cubic NaHgPbSb [F-43m, #216] by MACE-MPA-0 (machine-learned potential) -> shear modulus (Hill average) 7.00 GPa, Young's modulus (Hill average) 19.44 GPa, elastic constant C11 35.19 GPa, elastic constant C12 26.06 GPa, elastic constant C44 9.32 GPa, Poisson's ratio (Hill average) 0.389
orthorhombic V3Mo2Ru [Cmmm, #65] by PET-MAD-S 1.6 (machine-learned potential) -> shear modulus (Hill average) 87.52 GPa, Young's modulus (Hill average) 225.5 GPa, Poisson's ratio (Hill average) 0.288, longitudinal speed of sound in a polycrystal 5.768 km/s, transverse speed of sound in a polycrystal 3.146 km/s, elastic Debye temperature 433.9 K
hexagonal Ti6CuTe2 [P-62m, #189] by SevenNet-0 (machine-learned potential) -> shear modulus (Hill average) 33.70 GPa, Young's modulus (Hill average) 92.22 GPa, elastic constant C11 157.7 GPa, elastic constant C12 100.8 GPa, elastic constant C13 95.45 GPa, elastic constant C33 152.4 GPa
cubic Nb4VMo3Cr16 [P-43m, #215] by PET-OMat-S (machine-learned potential) -> shear modulus (Hill average) 49.71 GPa, Young's modulus (Hill average) 138.4 GPa, highest zone-centre vibration of the computed cell 396.4 cm⁻¹, energy of mixing from NbVCr4 and NbMoCr4 in the F-43m structure 1.623 meV/atom, Poisson's ratio (Hill average) 0.392, longitudinal speed of sound in a polycrystal 5.949 km/s
CaSn2 [R-3m] by SevenNet-0 (machine-learned potential) -> shear modulus (Hill average) 9.63 GPa, Young's modulus (Hill average) 26.01 GPa, elastic constant C11 38.74 GPa, elastic constant C12 20.88 GPa, elastic constant C13 23.09 GPa, elastic constant C33 53.68 GPa
tetragonal MgLuNO [P4/mmm, #123] by r²SCAN -> shear modulus (Hill average) 134.2 GPa, Young's modulus (Hill average) 319.1 GPa, elastic constant C11 336.8 GPa, elastic constant C12 60.52 GPa, elastic constant C13 92.69 GPa, elastic constant C33 378.1 GPa
monoclinic ordered HfSnS2.5Se1.5 [Pm, #6] by PET-MAD-S 1.6+D3(BJ) (machine-learned potential) -> shear modulus (Hill average) 19.96 GPa, Young's modulus (Hill average) 50.20 GPa, Poisson's ratio (Hill average) 0.257
trigonal Li2PdBr6 [P-31m, #162] by rVV10 -> shear modulus (Hill average) 5.69 GPa, Young's modulus (Hill average) 15.44 GPa, elastic constant C11 41.74 GPa, elastic constant C12 12.10 GPa, elastic constant C13 7.95 GPa
hexagonal Fr3OI [P63/mmc, #194] by PET-MAD-S 1.6 (machine-learned potential) -> shear modulus (Hill average) 2.92 GPa, Young's modulus (Hill average) 7.88 GPa, elastic constant C11 14.29 GPa, elastic constant C12 6.76 GPa, elastic constant C13 1.04 GPa, elastic constant C33 32.98 GPa
MnCo2Pd3Ni9 [Cm] by PET-OMat-S (machine-learned potential) -> shear modulus (Hill average) 78.74 GPa, Young's modulus (Hill average) 206.8 GPa, highest zone-centre vibration of the computed cell 283.8 cm⁻¹, energy of mixing from CoPdNi3 and MnPdNi3 in the R3m structure -11.12 meV/atom, Poisson's ratio (Hill average) 0.313, longitudinal speed of sound in a polycrystal 5.543 km/s
rhombohedral KSrBr3 [R-3, #148] by PBEsol -> shear modulus (Hill average) 4.65 GPa, Young's modulus (Hill average) 12.68 GPa, elastic constant C11 24.60 GPa, elastic constant C12 16.22 GPa
Ta4Ru2NiPdSn4 [I-4] by MACE-MPA-0 (machine-learned potential) -> shear modulus (Hill average) 52.23 GPa, Young's modulus (Hill average) 142.8 GPa, highest zone-centre vibration of the computed cell 227.7 cm⁻¹, energy of mixing from Ta2RuNiSn2 and Ta2RuPdSn2 in the I-42d structure 3.435 meV/atom, Poisson's ratio (Hill average) 0.367, longitudinal speed of sound in a polycrystal 4.714 km/s